DFT results

DFT-r2SCAN predicts that Mo4Ga20Te (I4/m) has an ω_p of 3.14 eV, a square root of the mean-square Fermi velocity of 4.74 ×10⁵ m/s, an electrical resistivity times electron MFP of 26.3 ×10⁻¹⁶ Ω m², a lowest free-carrier plasma energy of 2.19 eV, a plasma frequency along the direction where it is highest of 4.46 eV and a product of bulk resistivity and mean free path (ρ_0λ) along the optimal axis of 15.2 ×10⁻¹⁶ Ω m².
DFT-r2SCAN gives SrSi2O5 (Cmce, orthorhombic) a dE_g/dP of 39.9 meV/GPa, a calculated volumetric deformation potential of the energy gap of -5.10 eV, a calculated slope of the minimum direct gap vs. ln(V/V_0) of -5.10 eV and a bulk modulus B of 128 GPa.
r²SCAN+rVV10 predicts that Tl2CdInCl5 (Immm, orthorhombic) has a calculated minimum direct band gap with spin-orbit coupling of 3.41 eV.
DFT-r2SCAN gives La8ZnSi2 (C2/m, monoclinic) an elastic tensor component C44 of 28.3 GPa, an elastic tensor component C55 of 7.1 GPa, an elastic tensor component C66 of 22.7 GPa, an elastic tensor component C15 of -8.1 GPa, an elastic tensor component C25 of -0.6 GPa and an elastic tensor component C35 of 3.7 GPa.
DFT-r2SCAN gives Ca3(AsO4)2 (C2/m) a convex hull distance ΔE_hull of 54 meV/atom, a cohesive energy of the solid of 5.11 eV per atom and a mass per unit volume of 3.75 g cm⁻³. In experiments on Ca3(AsO4)2 (R3c), the density is 3.6 g/cm³ (298 K).
r²SCAN+rVV10 predicts that K2Cu2NpSe4 (C2/m, monoclinic) has a CBM effective mass of 7.90 m_0.
DFT-r2SCAN gives Cu2CdSiSe4 (Pmn21, orthorhombic) an elastic tensor component C44 of 21.4 GPa, an elastic tensor component C55 of 22.7 GPa and an elastic tensor component C66 of 24.4 GPa.
DFT-r2SCAN gives LaSc2 (R-3m, rhombohedral) a lanthanum 5d occupation number per atom of 2.7, an E_F-referenced center of mass of the occupied La 5d partial DOS of -1.13 eV, a lanthanum 4f occupation number per atom of 0.1, an E_F-referenced center of mass of the occupied La 4f partial DOS of -0.57 eV, a scandium 3d occupation number per atom of 1.7 and an E_F-referenced center of mass of the occupied Sc 3d partial DOS of -0.71 eV.